crystal; functional; maximum e33 over all directions [C/m²]; maximum longitudinal piezoelectric strain coefficient [pC/N]; largest piezoelectric shear constant d [pC/N]; hydrostatic d coefficient magnitude [pC/N]; highest longitudinal piezoelectric coefficient g [mV m/N]; maximum piezoelectric coupling k² for the thickness mode [%]
langasite-type Sr₃Al₃TaSi₂O₁₄; DFT-r2SCAN; 0.43; 4.2; 8.4; 0.0; 45.3; 1.2